{"formula": "monoclinic HfO2", "sg": "P21/c", "case": "point defect Sn(Hf), total spin moment of 0 μB in the 0 charge state and 1 μB in the -1 charge state", "xc": "DD-r2SCAN", "remark": "one charge is never the lowest (negative U); from an extrapolated curve; such values missed their lab check", "Franck–Condon relaxation energy in charge state -1 after a vertical transition from charge state 0 [eV]": 1.18, "electron–phonon coupling strength (Huang–Rhys factor) in charge state -1, from the geometry of charge state 0": 25}